Simulation summary

Formula & Symmetry & System & Method & Result \\
\hline
Au₃InSb₂ & Cmcm, orthorhombic & +2% uniaxial strain along [100] & N12 & electronic density of states near the Fermi level (within about 0.4 eV) 0.374 states/eV per atom \\
TlCrF6 & R-3 & +1.5% biaxial strain in the (0001) plane, other dimensions held & DFT (LDA) & net magnetization 0.38 μ_B/atom \\